{"formula": "surface reaction CH₃CH₂OH(ads) → CH₂CH₂OH(ads) + H(ads) on Ru(0001) precovered with 1.9 ethylcyclopentadienyl groups per nm²", "case": "A = 1.59 nm²", "xc": "RPBE//rev-vdW-DF2", "remark": "any barrier to entering the layer is left out", "apparent activation energy relative to the gas-phase reactant [eV]": 1.96}
{"formula": "the reaction SiHCl3* → SiHCl2* + Cl* on Mo(110)", "xc": "RPBE//rev-vdW-DF2", "remark": "the path may rise further; it probably has a faster way to split; only an estimate, as no saddle converged; further bonds break past the saddle; the top lies below the separated reactants or products", "apparent activation energy relative to the gas-phase reactant [eV]": 0.38}